DFT results

We ran PBE0-D3(BJ) on r²SCAN+rVV10 geometries on one triplet O2 molecule in amorphous phase of ZrO₂ (at one cell's lowest site, centred 1.36 Å from the nearest atom of the undisturbed glass, closest contact O to Zr 2.32 Å) (remark: not checked against measurements; a learned potential made the glass; bonds of the glass change; the search can miss sites where the gas takes an electron or reacts; the gas is partly an ion, which semilocal DFT favours; some of the gas's spin passes to the glass) and found that its energy of solution from the gas phase (negative if energetically favourable) is 1.31 eV. We ran harmonic transition-state theory on r²SCAN+rVV10//rev-vdW-DF2 on cleavage of chlorine from surface-bound Al(CH₂CHCH₂)Cl₂, with Al(CH₂CHCH₂)Cl and Cl both staying adsorbed, on NiAl(100) terminated by aluminum (remark: the same calculation in rev-vdW-DF2 missed its lab check on barriers) and found that its log10 k_fwd (s⁻¹) at 200 °C is 10.5, its log10 k_fwd (s⁻¹) at 300 °C is 10.9, its log10 k_fwd (s⁻¹) at 400 °C is 11.2, its base-10 logarithm of the per-site reverse rate constant in s⁻¹ at 300 °C and unit coverages is 9.3 and its log10 of the reactive sticking probability at 300 °C is 0.0.